First-principles data

Formula, Symmetry, System, Method, Remark, Total spin moment per cell [Bohr magnetons], Maximum atom-resolved spin moment [Bohr magnetons]
FeGa3, P42/mnm, "hafnium incorporated on the gallium sublattice (HfGa) (2-fold site), 1 out of 24", DFT-r2SCAN, doubtful, 1, 0.806
AlVO4, P2/c, "magnesium incorporated on the aluminum sublattice (Mg_Al), 1 out of 4", DFT-PBEsol, -, 0.998, 0.301
Mg2AgAlTe4, I-42m, "titanium incorporated on the aluminum sublattice (TiAl), 1 out of 5", DFT-r2SCAN, -, 1, 0.976
In2Al2P3As, P3m1, "tin incorporated on the aluminum sublattice (SnAl) (next to 1 As and 3 P), 1 out of 8", DFT-r2SCAN, "doubtful: the moment doesn't fit the electron count, so bands are partly filled on this k-mesh", 0.556, 0.096
MgZn2Se3, I-4m2, "copper incorporated on the magnesium sublattice (CuMg), 20% Cu doping", vdW-DF-cx, "doubtful: the moment doesn't fit the electron count, so bands are partly filled on this k-mesh", 0.821, 0.245
Bi6O3GeS5, Cmme, middle pair, rVV10, doubtful, 2, 0.325
K4AuCuAs2, C2/m, "magnesium incorporated on the gold sublattice (MgAu), 1 out of 4", DFT-PBEsol, doubtful, 0.500, 0.035
zircon (ZrSiO4), -, "beryllium incorporated on the silicon sublattice (BeSi), 1 out of 8", DFT-r2SCAN, -, 2, 0.339